Calculated properties

With r²SCAN, we obtain for BaNb2V2O11 (#166) a net moment of 0.00 μB per atom.

With PBE, we obtain for Mg2Hg (Pnma) a net moment of 0.00 μB per atom.

Calculations on Cs3RbOBr2 (Immm) with r²SCAN+rVV10 yield a net moment of 0.00 μB per atom.

With r²SCAN, we obtain for Rh3Pd3In2Si (#189) a net moment of 0.00 μB per atom.

With r²SCAN+U, we obtain for CsCoF3 (#194) (remark: the magnetic order is undecided) a net moment of 0.60 μB per atom.

Calculations on AgInTe2 (Fd-3m) with r²SCAN yield a net moment of 0.00 μB per atom.

Calculations on BaSi3P4Se (#24) with r²SCAN+rVV10 yield a net moment of 0.00 μB per atom.

Calculations on TiWNi2Ir4 (#38) with r²SCAN yield a net moment of 0.15 μB per atom.

Calculations on NaMoH5 (#129) with PBE yield a net moment of 0.00 μB per atom.

With r²SCAN+U, we obtain for Y2MgFeO6 (P21/c) a net moment of 0.00 μB per atom.

Calculations on Mg6Ni7Al16 (#225) with r²SCAN yield a net moment of 0.00 μB per atom.

Calculations on Na2BaW2O8 (R-3) with r²SCAN yield a net moment of 0.00 μB per atom.

Calculations on Ba3SrTi2Re2O12 (P4/mmm) with r²SCAN yield a net moment of 0.00 μB per atom.

With PBE0, we obtain for SrAuF (#129) a net moment of 0.00 μB per atom.

Calculations on BiCdO2I (#99) with r²SCAN+D4 yield a net moment of 0.00 μB per atom.

With r²SCAN, we obtain for GdBiF6 (P21/m) a net moment of 0.88 μB per atom.

Calculations on Zr4Ir2N (#227) with r²SCAN yield a net moment of 0.00 μB per atom.

With HSE06+D3, we obtain for Mg2SeBr2 (#166) a net moment of 0.00 μB per atom.

Calculations on Fe2OCl4 (#2) with r²SCAN+U yield a net moment of 0.00 μB per atom.

Calculations on Mg3(SO4)2(TeO3) (#1) with r²SCAN yield a net moment of 0.00 μB per atom.

Calculations on SrBe2Ge2O7 (#31) with r²SCAN yield a net moment of 0.00 μB per atom.

With r²SCAN, we obtain for LiLuO2 (#166) a net moment of 0.00 μB per atom.

Calculations on RhTe3 (P21/c) with r²SCAN+rVV10 yield a net moment of 0.00 μB per atom.

Calculations on AlSbTe (#6) with r²SCANh yield a net moment of 0.00 μB per atom.